First-principles data

| Crystal | Symmetry | System | Method | Remark | Relative decrease in lattice thermal conductivity κL at 300 K [%] | Defect-induced thermal resistivity at 300 K [m K/kW] |
|---|---|---|---|---|---|---|
| zinc-blende aluminum phosphide | F-43m, cubic | Ru(Al) defect, q = +1, n_def = 1 × 10²⁰ cm⁻³, no scattering by free carriers | HSE06 (partly with r2SCAN force constants) + T-matrix and Boltzmann transport | the same calculation in r2SCAN missed its lab check on dopants that give free carriers; the defect's scattering is probably a little low | 53 | 11 |